{"compound": "the aqueous cleavage of the Hf-O bond of Hf(OH)2F-OHf(OH)3 (a cluster model of HfO2) by OH⁻", "system": "3 further explicit waters, etchant at 1 mol/L, hydrolysis", "method": "LC-ωPBE-D3(BJ)/SMD//B3LYP-D4", "remark": "this method missed its lab check; includes the metal's uptake of water; the metal may hold too few waters; forms with a further bridge, which can be much lower, were left out", "free energy of the pre-reaction complex with respect to the isolated reactants at 25 °C [kJ/mol]": -156.3, "Gibbs energy of the activated complex for hafnium–oxygen bond rupture minus that of the isolated reactants at 25 °C [kJ/mol]": -98.8, "ΔG of the product complex vs. separated reactants (25 °C) [kJ/mol]": -104.7}
{"compound": "aqueous Si–Si bond cleavage in Si(SiH3)F2-SiH3 (a cluster model of silicon) by H2O with the assistance of NH3", "system": "3 additional explicit water molecules, 1 M etchant, associative mechanism", "method": "PBE0-D3(BJ)/SMD//B3LYP-D4", "remark": "this method missed its lab check", "free energy of the pre-reaction complex with respect to the isolated reactants at 25 °C [kJ/mol]": 20.2, "Gibbs free energy of the first transition state (Si-O bond formation and 2 H transfers) relative to the separated reactants at 25 °C [kJ/mol]": 29.1, "relative Gibbs energy of the intermediate adduct (25 °C, separated reactants taken as zero) [kJ/mol]": -17.0, "ΔG‡ measured from the separated reactants at 25 °C (TS2: Si–Si scission and H transfer) [kJ/mol]": 27.7, "ΔG of the product complex vs. separated reactants (25 °C) [kJ/mol]": -108.4}
{"compound": "attack of two HF molecules in water that cleaves the Si–O bond of Si(OH)3-OSi(OH)3 (a molecular model of SiO2)", "system": "associative reaction path, 1 M etchant as a preformed complex, 3 added explicit waters", "method": "PBE0-D3(BJ)/SMD//B3LYP-D4", "remark": "this method missed its lab check", "free energy of the pre-reaction complex with respect to the isolated reactants at 25 °C [kJ/mol]": 13.5, "first transition-state free energy referenced to the reactants at infinite separation (silicon–fluorine bond formation, 25 °C) [kJ/mol]": 50.2, "relative Gibbs energy of the intermediate adduct (25 °C, separated reactants taken as zero) [kJ/mol]": 33.0, "Gibbs free energy ΔG at 25 °C of the second transition state, involving cleavage of the Si–O bond and 2 hydrogen transfers, referenced to infinitely separated reactants [kJ/mol]": 44.6, "ΔG of the product complex vs. separated reactants (25 °C) [kJ/mol]": 6.8}
{"compound": "Si–O bond cleavage in Si(OH)3-OSi(OSiH3)3 (a cluster model of SiO2) by HF in aqueous solution", "system": "3 additional explicit water molecules, 1 M etchant, associative mechanism", "method": "r²SCAN-D4/SMD//B3LYP-D4", "remark": "this method missed its lab check", "free energy of the pre-reaction complex with respect to the isolated reactants at 25 °C [kJ/mol]": 16.4, "Gibbs free energy of the first transition state (Si-F bond formation and 3 H transfers) relative to the separated reactants at 25 °C [kJ/mol]": 53.3, "relative Gibbs energy of intermediate 1 (adduct, 25 °C, separated reactants = 0) [kJ/mol]": 9.9, "Gibbs energy ΔG of the 2nd intermediate (addition complex) relative to the infinitely separated reactants at 25 °C [kJ/mol]": 21.2, "ΔG(TS3, Si–O cleavage + H transfer) vs. separated reactants at 25 °C [kJ/mol]": 36.2, "ΔG of the product complex vs. separated reactants (25 °C) [kJ/mol]": 8.8}
{"compound": "oxidative attack of HO2⁻ on the Ge–H bond of the germanium model cluster GeH(GeH3)2-H in water", "system": "extra explicit H2O: 3, etchant: 1 mol/L, mechanism: one-step oxidation", "method": "PBE0-D3(BJ)/SMD//B3LYP-D4", "remark": "this method missed its lab check", "free energy of the pre-reaction complex with respect to the isolated reactants at 25 °C [kJ/mol]": 19.5, "Gibbs free energy of the transition state (Ge–O and H–O formation, Ge–H and O–O cleavage) relative to the separated reactants at 25 °C [kJ/mol]": 108.7, "ΔG of the product complex vs. separated reactants (25 °C) [kJ/mol]": -333.9}
{"compound": "Si(OH)3-SiH3 + H2O (F⁻-assisted aqueous Si–Si cleavage, Si cluster model)", "system": "3 additional explicit water molecules, 1 M etchant, associative mechanism", "method": "r²SCAN-D4/SMD//B3LYP-D4", "remark": "this method missed its lab check", "free energy of the pre-reaction complex with respect to the isolated reactants at 25 °C [kJ/mol]": 0.4, "first transition-state free energy referenced to the reactants at infinite separation (silicon–oxygen bond formation, 25 °C) [kJ/mol]": 56.0, "relative Gibbs energy of intermediate 1 (adduct, 25 °C, separated reactants = 0) [kJ/mol]": 52.5, "ΔG‡ measured from the separated reactants at 25 °C (TS2: Si–Si scission and H transfer) [kJ/mol]": 68.4, "free energy of intermediate 2, with the bond cleaved and a new group on the centre, relative to the isolated reactants at 25 °C [kJ/mol]": 28.7, "TS3 Gibbs energy vs. free reactants (3 H transfers, 25 °C) [kJ/mol]": 19.1}
{"compound": "Si–Ge bond oxidation by peracetic acid in water (SiH2(OH)–Ge(SiH3)3 cluster model of SiGe)", "system": "reactants plus 3 explicit H2O, etchant conc. 1 M, multistep oxidative route", "method": "LC-ωPBE-D3(BJ)/SMD//B3LYP-D4", "remark": "this method missed its lab check", "free energy of the pre-reaction complex with respect to the isolated reactants at 25 °C [kJ/mol]": 15.1, "relative Gibbs energy of the intermediate adduct (25 °C, separated reactants taken as zero) [kJ/mol]": 76.5, "ΔG(isolated reactants → TS2) at 25 °C (Ge-O forms while Si-Ge and O-O break in TS2) [kJ/mol]": 91.8, "ΔG of the product complex vs. separated reactants (25 °C) [kJ/mol]": -414.7}
{"compound": "aqueous cleavage of the Si-O bond of Si(CH2Cl)(OH)2-OSiH3 (a cluster model of a low-k film or a silane's monolayer) by acid hydrolysis with H3O⁺", "system": "3 additional explicit water molecules, 1 M etchant, associative mechanism", "method": "LC-ωPBE-D3(BJ)/SMD//B3LYP-D4", "remark": "this method missed its lab check; probably too high, as the hydronium must stay beside the bond", "free energy of the pre-reaction complex with respect to the isolated reactants at 25 °C [kJ/mol]": 36.0, "relative Gibbs energy of the intermediate adduct (25 °C, separated reactants taken as zero) [kJ/mol]": 89.6, "G_rel of transition state 2 (H transfer and Si–O bond rupture, 25 °C, zero at the isolated reactants) [kJ/mol]": 93.6, "ΔG of the product complex vs. separated reactants (25 °C) [kJ/mol]": 57.5}
{"compound": "aqueous-phase silicon–nitrogen bond cleavage by H3PO4 in hydrogen-rich nitride or polysilazane modeled as the SiH(NH2)2–NHSiH3 cluster", "system": "3 additional explicit water molecules, 1 M etchant, associative mechanism", "method": "ωB97M-V/SMD//B3LYP-D4", "remark": "this method missed its lab check", "free energy of the pre-reaction complex with respect to the isolated reactants at 25 °C [kJ/mol]": 0.1, "first transition-state free energy referenced to the reactants at infinite separation (silicon–oxygen bond formation, 25 °C) [kJ/mol]": 4.2, "relative Gibbs energy of intermediate 1 (adduct, 25 °C, separated reactants = 0) [kJ/mol]": -31.9, "Gibbs energy ΔG at 25 °C of transition state 2 (2 hydrogen transfers) referenced to infinitely separated reactants [kJ/mol]": -14.0, "Gibbs energy ΔG of the 2nd intermediate (addition complex) relative to the infinitely separated reactants at 25 °C [kJ/mol]": -65.7, "ΔG(TS3) vs. separated reactants (Si–O formation, H transfer, 25 °C) [kJ/mol]": -41.3}
{"compound": "breaking of the Si-C bond in a cluster model of SiC or SiCO, Si(CH2SiH3)(OH)2-CH2SiH3, by H2O in the aqueous phase", "system": "direct mechanism in pure water, no adduct, 3 extra explicit H2O", "method": "PBE0-D3(BJ)/SMD//B3LYP-D4", "remark": "this method missed its lab check", "free energy of the pre-reaction complex with respect to the isolated reactants at 25 °C [kJ/mol]": 5.2, "Gibbs energy of the transition state relative to the separated reactants (Si-O forms, Si-C breaks and 4 H transfers, 25 °C) [kJ/mol]": 181.7, "ΔG of the product complex vs. separated reactants (25 °C) [kJ/mol]": -64.5}
{"compound": "attack of two HF molecules in water that cleaves the Ga–O bond of Ga(OH)2(H2O)-OGa(OH)2(H2O) (a molecular model of Ga2O3)", "system": "explicit solvation by 3 extra waters, 1 molar etchant in preassociated form, bond from metal to entering group formed first", "method": "ωB97M-V/C-PCM//B3LYP-D4", "remark": "this method missed its lab check; includes the metal's uptake of water; the metal may hold too few waters; forms with a further bridge, which can be much lower, were left out", "free energy of the pre-reaction complex with respect to the isolated reactants at 25 °C [kJ/mol]": -19.8, "first transition-state free energy referenced to the reactants at infinite separation (gallium–fluorine bond formation, 25 °C) [kJ/mol]": -1.7, "free energy of intermediate 1 (bond not yet cleaved, new ligand other than water bound to the metal) at 25 °C with respect to the separated reactants [kJ/mol]": -39.0, "G(TS2) − ΣG(isolated reactants) for the Ga–F bond-forming step at 25 °C [kJ/mol]": -20.7, "G_rel of intermediate 2 after coordination of a new non-water ligand to the metal and before bond cleavage (25 °C, reference: separated reactants) [kJ/mol]": -88.6, "Gibbs free energy of TS3 (Ga-O bond cleavage) relative to the separated reactants at 25 °C [kJ/mol]": -34.1}
{"compound": "the aqueous cleavage of the Si-O bond of Si(CH3)(OH)2-OSiH3 (a cluster model of a low-k organosilicate) by H2PO4⁻", "system": "3 further explicit waters, etchant at 1 mol/L, associative path", "method": "ωB97M-V/C-PCM//B3LYP-D4", "remark": "this method missed its lab check", "free energy of the pre-reaction complex with respect to the isolated reactants at 25 °C [kJ/mol]": 0.0, "first transition-state free energy referenced to the reactants at infinite separation (silicon–oxygen bond formation, 25 °C) [kJ/mol]": 48.4, "relative Gibbs energy of the intermediate adduct (25 °C, separated reactants taken as zero) [kJ/mol]": 47.1, "G_rel of transition state 2 (H transfer and Si–O bond rupture, 25 °C, zero at the isolated reactants) [kJ/mol]": 66.1, "ΔG of the product complex vs. separated reactants (25 °C) [kJ/mol]": 6.0}
{"compound": "aqueous-phase oxidation of Ge(OH)3-SnH3 (a model cluster for GeSn) with H2O2 at the Ge-Sn bond", "system": "reactants plus 3 explicit H2O, etchant conc. 1 M, multistep oxidative route", "method": "ωB97M-V/SMD//B3LYP-D4", "remark": "this method missed its lab check", "free energy of the pre-reaction complex with respect to the isolated reactants at 25 °C [kJ/mol]": 22.2, "Gibbs free energy of the first transition state (Ge-O bond formation and 3 H transfers) relative to the separated reactants at 25 °C [kJ/mol]": 90.7, "relative Gibbs energy of the intermediate adduct (25 °C, separated reactants taken as zero) [kJ/mol]": 44.4, "ΔG of the product complex vs. separated reactants (25 °C) [kJ/mol]": -339.7}
{"compound": "Ge-H cleavage reaction between the OH⁻ anion and SiGe in aqueous media (cluster model: Ge(SiH3)3-H)", "system": "3 additional explicit water molecules, 1 M etchant, direct pathway without adduct formation", "method": "r²SCAN-D4/SMD//B3LYP-D4", "remark": "this method missed its lab check", "free energy of the pre-reaction complex with respect to the isolated reactants at 25 °C [kJ/mol]": 34.3, "Gibbs energy of the transition state relative to the separated reactants (2 Ge-O bonds form, Ge-H breaks and H transfer, 25 °C) [kJ/mol]": 113.0, "ΔG of the product complex vs. separated reactants (25 °C) [kJ/mol]": 21.9}
{"compound": "the aqueous cleavage of the Ge-O bond of Ge(GeH3)3-OH (a cluster model of germanium) by H3PO4", "system": "3 further explicit waters, etchant at 1 mol/L, associative path", "method": "PBE0-D3(BJ)/SMD//B3LYP-D4", "remark": "this method missed its lab check", "free energy of the pre-reaction complex with respect to the isolated reactants at 25 °C [kJ/mol]": 6.9, "relative Gibbs energy of the intermediate adduct (25 °C, separated reactants taken as zero) [kJ/mol]": 31.2, "ΔG_TS2 relative to the free reactants (Ge-O breaking, T = 25 °C) [kJ/mol]": 33.8, "ΔG of the product complex vs. separated reactants (25 °C) [kJ/mol]": -9.9}
{"compound": "acid-promoted hydrolysis of the Sn–N linkage in Sn(OH)3-NHSn(OH)3, a molecular model of surface-oxidised tin nitride, by H3O⁺ in the aqueous phase", "system": "with 3 extra water molecules treated explicitly, 1 mol L⁻¹ etchant, via hydrolysis", "method": "PBE0-D3(BJ)/SMD//B3LYP-D4", "remark": "this method missed its lab check; includes the metal's uptake of water; the metal may hold too few waters; forms with a further bridge, which can be much lower, were left out", "free energy of the pre-reaction complex with respect to the isolated reactants at 25 °C [kJ/mol]": -87.2, "ΔG of the product complex vs. separated reactants (25 °C) [kJ/mol]": -89.4}
{"compound": "the aqueous cleavage of the Si-O bond of Si(OH)2F-OSiH3 (a cluster model of SiO2) by OH⁻", "system": "3 further explicit waters, etchant at 1 mol/L, associative path", "method": "ωB97M-V/SMD//B3LYP-D4", "remark": "this method missed its lab check", "free energy of the pre-reaction complex with respect to the isolated reactants at 25 °C [kJ/mol]": -27.0, "Gibbs free energy of the first transition state (Si-O bond formation and 2 H transfers) relative to the separated reactants at 25 °C [kJ/mol]": 26.9, "relative Gibbs energy of the intermediate adduct (25 °C, separated reactants taken as zero) [kJ/mol]": -29.3, "ΔG_TS2 relative to the free reactants (Si-O breaking, T = 25 °C) [kJ/mol]": 4.4, "ΔG of the product complex vs. separated reactants (25 °C) [kJ/mol]": -22.6}
{"compound": "the aqueous cleavage of the Ga-As bond of Ga(OH)2(H2O)-AsH2 (a cluster model of GaAs) by water", "system": "4 further explicit waters, in pure water, hydrolysis", "method": "LC-ωPBE-D3(BJ)/SMD//B3LYP-D4", "remark": "this method missed its lab check; includes the metal's uptake of water; the metal may hold too few waters", "free energy of the pre-reaction complex with respect to the isolated reactants at 25 °C [kJ/mol]": -7.0, "G(TS1) − G(separated reactants) for H transfer at 25 °C [kJ/mol]": 59.6, "free energy of the intermediate with respect to the isolated reactants at 25 °C (bond unbroken, no new group on the metal center except water) [kJ/mol]": 22.5, "ΔG of the product complex vs. separated reactants (25 °C) [kJ/mol]": 2.4}
{"compound": "the aqueous cleavage of the Si-N bond of Si(NHSiH3)(NH2)2-NHSiH3 (a cluster model of silicon nitride) by water", "system": "3 further explicit waters, in pure water, associative path", "method": "r²SCAN-D4/SMD//B3LYP-D4", "remark": "this method missed its lab check", "free energy of the pre-reaction complex with respect to the isolated reactants at 25 °C [kJ/mol]": 7.8, "first transition-state free energy referenced to the reactants at infinite separation (silicon–oxygen bond formation, 25 °C) [kJ/mol]": 69.5, "relative Gibbs energy of intermediate 1 (adduct, 25 °C, separated reactants = 0) [kJ/mol]": -10.2, "relative free energy of the second transition structure (H transfer) at 25 °C, with the sum of the isolated reactants set to zero [kJ/mol]": 25.7, "Gibbs energy ΔG of the 2nd intermediate (addition complex) relative to the infinitely separated reactants at 25 °C [kJ/mol]": 22.8, "free energy of adduct intermediate IM3 with respect to the isolated reactants at 25 °C [kJ/mol]": 9.3}
{"compound": "aqueous-phase oxidation of Al(OH)2(H2O)-SbH2 (a model cluster for AlSb) with Br2 at the Al-Sb bond", "system": "extra explicit H2O: 3, etchant: 1 mol/L, mechanism: one-step oxidation", "method": "PBE0-D3(BJ)/SMD//B3LYP-D4", "remark": "this method missed its lab check; includes the metal's uptake of water; the metal may hold too few waters", "free energy of the pre-reaction complex with respect to the isolated reactants at 25 °C [kJ/mol]": -2.4, "Gibbs energy of the transition state relative to the separated reactants (Sb-Br forms, Al-Sb breaks and Br-Br breaks, 25 °C) [kJ/mol]": 29.9, "ΔG of the product complex vs. separated reactants (25 °C) [kJ/mol]": -332.5}
{"compound": "aqueous cleavage of the Hf-O bond of Hf(OH)3-OAl(OH)2(H2O) (a cluster model of doped or mixed HfO2) by water", "system": "hydrolysis in pure water, 3 additional explicit water molecules", "method": "r²SCAN-D4/SMD//B3LYP-D4", "remark": "this method missed its lab check; includes the metal's uptake of water; the metal may hold too few waters; forms with a further bridge, which can be much lower, were left out", "free energy of the pre-reaction complex with respect to the isolated reactants at 25 °C [kJ/mol]": -81.4, "Gibbs energy of the activated complex for hafnium–oxygen bond rupture minus that of the isolated reactants at 25 °C [kJ/mol]": -27.4, "ΔG of the product complex vs. separated reactants (25 °C) [kJ/mol]": -76.5}
{"compound": "reaction GeH(GeH3)(OH)-GeH3 + HF2⁻ (Ge-Ge cleavage, aqueous, Ge cluster model)", "system": "3 additional explicit water molecules, 1 M etchant, direct pathway without adduct formation", "method": "PBE0-D3(BJ)/SMD//B3LYP-D4", "remark": "this method missed its lab check", "free energy of the pre-reaction complex with respect to the isolated reactants at 25 °C [kJ/mol]": 21.7, "G_rel of the first TS (Ge-F forming, Ge-Ge breaking) at 25 °C, referenced to the free reactants [kJ/mol]": 120.0, "G(intermediate) − G(separated reactants) at 25 °C (bond broken, new group on the center) [kJ/mol]": 116.3, "Gibbs energy ΔG at 25 °C of transition state 2 (2 hydrogen transfers) referenced to infinitely separated reactants [kJ/mol]": 124.6, "ΔG of the product complex vs. separated reactants (25 °C) [kJ/mol]": 21.1}
{"compound": "aqueous etch step in which water breaks the Ge-H bond of SiGe (modeled as the cluster Ge(SiH3)F2-H)", "system": "neat H₂O, associative path, 3 added explicit H₂O", "method": "r²SCAN-D4/SMD//B3LYP-D4", "remark": "this method missed its lab check", "free energy of the pre-reaction complex with respect to the isolated reactants at 25 °C [kJ/mol]": 16.6, "free energy of TS1 (Ge–O formation with H transfer) relative to the isolated reactants at 25 °C [kJ/mol]": 54.7, "relative Gibbs energy of the intermediate adduct (25 °C, separated reactants taken as zero) [kJ/mol]": 22.2, "G_rel of the second TS (Ge–H bond rupture with H transfer, 25 °C, zero at the isolated reactants) [kJ/mol]": 88.9, "ΔG of the product complex vs. separated reactants (25 °C) [kJ/mol]": -7.3}
{"compound": "wet-etch step in which aqueous HF2⁻ breaks the Sn-O bond of the SnO2 cluster model Sn(OH)3-OSn(OH)3", "system": "no further explicit waters, etchant at 1 mol/L, a path on which the metal first binds the new group", "method": "PBE0-D3(BJ)/SMD//B3LYP-D4", "remark": "this method missed its lab check; includes the metal's uptake of water; the metal may hold too few waters; with so few waters the separated reactants lie too high, so the etchant seems too reactive; forms with a further bridge, which can be much lower, were left out", "free energy of the pre-reaction complex with respect to the isolated reactants at 25 °C [kJ/mol]": -15.6, "free energy of TS1 (Sn–F formation with H transfer) relative to the isolated reactants at 25 °C [kJ/mol]": -6.2, "ΔG of the intermediate vs. separated reactants (bond intact, new ligand other than H2O on the metal, 25 °C) [kJ/mol]": -52.8, "G_rel of transition state 2 (H transfer and Sn–O bond rupture, 25 °C, zero at the isolated reactants) [kJ/mol]": 14.8, "ΔG of the product complex vs. separated reactants (25 °C) [kJ/mol]": -66.4}
{"compound": "the aqueous cleavage of the Ga-O bond of Ga(OH)F(H2O)-OGa(OH)2(H2O) (a cluster model of Ga2O3) by water", "system": "3 further explicit waters, in pure water, hydrolysis", "method": "ωB97M-V/C-PCM//B3LYP-D4", "remark": "this method missed its lab check; includes the metal's uptake of water; the metal may hold too few waters; forms with a further bridge, which can be much lower, were left out", "free energy of the pre-reaction complex with respect to the isolated reactants at 25 °C [kJ/mol]": -17.5, "Gibbs energy of the activated complex for gallium–oxygen bond rupture minus that of the isolated reactants at 25 °C [kJ/mol]": 11.2, "ΔG of the product complex vs. separated reactants (25 °C) [kJ/mol]": -6.8}
{"compound": "the aqueous cleavage of the Si-Si bond of SiF-Si under the dimer of a nine-atom cage cut from Si(100) and capped with H (a cluster model of silicon) by F⁻", "system": "3 further explicit waters, etchant at 1 mol/L, associative path", "method": "LC-ωPBE-D3(BJ)/SMD//B3LYP-D4", "remark": "this method missed its lab check", "free energy of the pre-reaction complex with respect to the isolated reactants at 25 °C [kJ/mol]": 32.6, "relative Gibbs energy of intermediate 1 (adduct, 25 °C, separated reactants = 0) [kJ/mol]": 31.3, "free energy of intermediate 2, with the bond cleaved and a new group on the centre, relative to the isolated reactants at 25 °C [kJ/mol]": 79.3, "ΔG(isolated reactants → IM3) at 25 °C (bond broken and new group on the center in IM3) [kJ/mol]": 84.5, "Gibbs free energy of the fourth transition state (H transfer) relative to the separated reactants at 25 °C [kJ/mol]": 79.2, "ΔG of the product complex vs. separated reactants (25 °C) [kJ/mol]": -66.9}
{"compound": "aqueous Ga(OH)2(H2O)-NHGa(OH)2(H2O) + F⁻ reaction (Ga–N cleavage, GaN cluster model)", "system": "with 3 extra explicit water molecules and 1 M etchant, route where the new group first attaches to the metal", "method": "PBE0-D3(BJ)/SMD//B3LYP-D4", "remark": "this method missed its lab check; includes the metal's uptake of water; the metal may hold too few waters; forms with a further bridge, which can be much lower, were left out", "free energy of the pre-reaction complex with respect to the isolated reactants at 25 °C [kJ/mol]": -1.9, "first transition-state free energy referenced to the reactants at infinite separation (gallium–fluorine bond formation, 25 °C) [kJ/mol]": 27.2, "ΔG of the intermediate vs. separated reactants (bond intact, new ligand other than H2O on the metal, 25 °C) [kJ/mol]": -15.6, "ΔG_TS2 relative to the free reactants (Ga-N breaking, T = 25 °C) [kJ/mol]": 38.5, "ΔG of the product complex vs. separated reactants (25 °C) [kJ/mol]": -23.6}
{"compound": "wet-etch step in which aqueous HF2⁻ breaks the Ge-Si bond of the SiGe cluster model GeF3-SiH3", "system": "3 additional explicit water molecules, 1 M etchant, associative mechanism", "method": "PBE0-D3(BJ)/SMD//B3LYP-D4", "remark": "this method missed its lab check", "free energy of the pre-reaction complex with respect to the isolated reactants at 25 °C [kJ/mol]": 31.1, "relative Gibbs energy of intermediate 1 (adduct, 25 °C, separated reactants = 0) [kJ/mol]": -3.9, "free energy of the second transition state (Ge–F bond formation and hydrogen transfer) with respect to the isolated reactants at 25 °C [kJ/mol]": 10.4, "Gibbs energy ΔG of the 2nd intermediate (addition complex) relative to the infinitely separated reactants at 25 °C [kJ/mol]": 8.2, "ΔG(TS3, Ge–Si cleavage + H transfer) vs. separated reactants at 25 °C [kJ/mol]": 133.1, "ΔG of the product complex vs. separated reactants (25 °C) [kJ/mol]": -28.7}
{"compound": "the aqueous cleavage of the Ga-P bond of Ga(OH)2(H2O)-PH2 (a cluster model of GaP) by water (helped by NH3)", "system": "3 further explicit waters, etchant at 1 mol/L, hydrolysis", "method": "ωB97M-V/C-PCM//B3LYP-D4", "remark": "this method missed its lab check; includes the metal's uptake of water; the metal may hold too few waters", "free energy of the pre-reaction complex with respect to the isolated reactants at 25 °C [kJ/mol]": -36.1, "G(TS1) − G(separated reactants) for H transfer at 25 °C [kJ/mol]": 54.1, "free energy of the intermediate with respect to the isolated reactants at 25 °C (bond unbroken, no new group on the metal center except water) [kJ/mol]": -1.1, "ΔG of the product complex vs. separated reactants (25 °C) [kJ/mol]": -33.3}
{"compound": "silicon oxidation by aqueous H2O2 in the cluster approximation (Si-Si bond of Si(OH)3-SiH3)", "system": "reactants plus 4 explicit H2O, etchant conc. 1 M, multistep oxidative route", "method": "r²SCAN-D4/SMD//B3LYP-D4", "remark": "this method missed its lab check", "free energy of the pre-reaction complex with respect to the isolated reactants at 25 °C [kJ/mol]": 9.2, "relative Gibbs energy of the intermediate adduct (25 °C, separated reactants taken as zero) [kJ/mol]": 53.5, "TS2 free energy at 25 °C referenced to infinitely separated reactants (Si-O bond making, Si-Si and O-O bond breaking, 2 H transfers) [kJ/mol]": 47.2, "ΔG of the product complex vs. separated reactants (25 °C) [kJ/mol]": -534.8}
{"compound": "aqueous SiHF2-H + OH⁻ reaction (Si-H bond broken)", "system": "3 additional explicit water molecules, 1 M etchant, associative mechanism", "method": "PBE0-D3(BJ)/SMD//B3LYP-D4", "remark": "this method missed its lab check", "free energy of the pre-reaction complex with respect to the isolated reactants at 25 °C [kJ/mol]": 32.9, "relative Gibbs energy of intermediate 1 (adduct, 25 °C, separated reactants = 0) [kJ/mol]": -55.2, "ΔG_TS2 relative to the free reactants (Si-H breaking, T = 25 °C) [kJ/mol]": 16.2, "free energy of intermediate 2, with the bond cleaved and a new group on the centre, relative to the isolated reactants at 25 °C [kJ/mol]": 9.2, "ΔG of the product complex vs. separated reactants (25 °C) [kJ/mol]": -136.2}
{"compound": "the aqueous cleavage of the Sn-O bond of Sn(OH)3-OGa(OH)2(H2O) (a cluster model of an oxide of In, Ga, Zn or Sn, such as IGZO or ITO) by HF with H3O⁺", "system": "3 further explicit waters, etchant at 1 mol/L, its parts already together, a path on which the metal first binds the new group", "method": "r²SCAN-D4/SMD//B3LYP-D4", "remark": "this method missed its lab check; includes the metal's uptake of water; the metal may hold too few waters; forms with a further bridge, which can be much lower, were left out", "free energy of the pre-reaction complex with respect to the isolated reactants at 25 °C [kJ/mol]": -90.7, "first transition-state free energy referenced to the reactants at infinite separation (tin–fluorine bond formation, 25 °C) [kJ/mol]": -57.8, "free energy of intermediate 1 (bond not yet cleaved, new ligand other than water bound to the metal) at 25 °C with respect to the separated reactants [kJ/mol]": -120.5, "G_rel of intermediate 2 after coordination of a new non-water ligand to the metal and before bond cleavage (25 °C, reference: separated reactants) [kJ/mol]": -72.4, "Gibbs free energy of TS3 (Sn-O bond cleavage) relative to the separated reactants at 25 °C [kJ/mol]": -68.7, "ΔG of the product complex vs. separated reactants (25 °C) [kJ/mol]": -114.7}